Crystal & Case & Method & Remark & Result \\
\hline
(0001) surface of fluorinated α-Al$_{2}$O$_{3}$, 15.3 F atoms/nm² & ligand transfer F* + TiCl4 → Cl* + TiFCl3, which hands Cl to a top Al atom (originally bonded to 3 O and 3 F; already with 1 Cl in place of as many F), 1.37 nm² cell & ωB97M-V//r²SCAN+rVV10 & r2SCAN+rVV10 missed its lab check on barriers; a higher saddle may lie on the way; a surface atom is also pulled from its site; the product has a lower form & effective activation energy E$_{a}$,eff (largest uphill climb from any state to a later one, desorption included) 2.61 eV \\
outward diffusion of S at the Ru(10-11) surface & 1.5 S atoms/nm², from its most stable site 2.15 to 4.3 Å deep to that on the surface & RPBE on rescaled rev-vdW-DF2 geometries & not checked against measurements; a host atom moved far off its site; the saddle leads to a state with a displaced host atom & effective barrier for the overall process, ZPE not included 0.30 eV \\